full-Heusler Au2ScAl, orientation-averaged, single crystal, diffuse surface scattering (p = 0)
functional: RPBE + a Boltzmann size-effect model
remark: not checked against measurements; its bulk resistivity comes from a calculation that missed its lab check; the phonons aren't converged; the lattice has imaginary phonons at 295 K in one or more functionals
electrical resistivity at T = 295 K for a square cross-section interconnect line with 5 nm width: 54.8 uOhm cm
electrical resistivity at T = 295 K for a square cross-section interconnect line with 10 nm width: 43.6 uOhm cm
electrical resistivity at T = 295 K for a square cross-section interconnect line with 20 nm width: 38.2 uOhm cm
electrical resistivity at T = 295 K for a square cross-section interconnect line with 50 nm width: 35.3 uOhm cm

IGZO (P2/m), substitutional Li impurity at the Zn site (Li_Zn), Ga and Zn ordered in rows, charge 0, spin 1/2, about C1 symmetry, nucleus: O with 1 Li at 1.95 Å and 3 In at 2.13 to 2.14 Å, 2.84 Å from the atom with the most spin
functional: HSE
¹⁷O isotropic hyperfine coupling constant: -6.04 MHz
A_dip(¹⁷O) (A∥ = A_iso + 2A_dip): -6.11 MHz
oxygen-17 quadrupole coupling constant (QCC): 2.72 MHz
η_EFG: 0.25
spin density integrated over the atom's Voronoi cell: 0.033 electrons
PAW-sphere s spin population of the atom: 0.001 electrons

α-cristobalite SiO2(101) with 4.9 single silanols per nm², reaction O-InMe2* + NH2 → O-InMe(CH2)* + NH3 (hydrogen abstraction by a radical; following O-H* + InMe3 → O-InMe2* + CH4; the grafted In is bonded to one O and one OH of the surface), 1.63 nm² cell
functional: r2SCAN+rVV10
zero-point energy correction to the activation barrier from the adsorbed state: -0.08 eV
change in zero-point energy from the separated reactants to the transition state: -0.02 eV
zero-point energy correction to the reaction energy (separated reactants to separated products): 0.04 eV

CH3CH2CHCH* dissociation to CH3CHCHCH* + H* on Si-terminated PtSi(011) (cell axes ordered b < a < c)
functional: harmonic transition-state theory on r2SCAN+rVV10//rev-vdW-DF2
remark: the same calculation in rev-vdW-DF2 missed its lab check on barriers
log₁₀ of the forward rate constant kf (s⁻¹) at 200 °C: 6.4
log₁₀ of the forward rate constant kf (s⁻¹) at 300 °C: 7.5
log₁₀ of the forward rate constant kf (s⁻¹) at 400 °C: 8.2
base-10 logarithm of the per-site reverse rate constant in s⁻¹ at 300 °C and unit coverages: -0.3

an extra Mg atom in amorphous Zr2Al2O7, charge +2, mean over cells' lowest sites
functional: r²SCAN
remark: this method missed its lab check; a learned potential made the glass
nearest-neighbor distance of Mg: 1.98 angstrom

monoclinic hafnium oxide (P21/c), N-In pair (N_O–In_Hf), q = +3, 3-coordinate O site, point group C1
functional: HSE06 at r2SCAN's lattice
interatomic distance d_N–O from the defect N, averaged over 2 adjacent O atoms: 1.347 angstrom

H-covered 4H-SiC(000-1) with bilayer steps, reaction H* + H* → H2(g) (recombinative desorption) at an atom of a step's edge and a top atom bonded to it (Si-H and C-H), 2.62 nm² cell
functional: transition-state theory on r2SCAN+rVV10
remark: this method missed its lab check on barriers
log10[k(1100 °C)/s⁻¹]: 1.5
log10[k(1350 °C)/s⁻¹]: 3.4
log10[k(1600 °C)/s⁻¹]: 4.8

otherwise H-covered Si(001)-2×1, band of the twist of GeH2 bonded to two Si (mixed with the wag of GeH2 bonded to two Si; one mode per cell) at the reacting site before the step Cl* + H* → HCl(g) (with one atom from each of two neighbouring top atoms that aren't dimerised (SiH-Cl and GeH-H); each site atom also has an outer H), 2.4 nm² cell
functional: r2SCAN+rVV10
remark: not checked against measurements; this method's intensities are noisy on Si and Ge, and weak ones by twofold or more
out-of-plane IR intensity per cell: 0.0 km/mol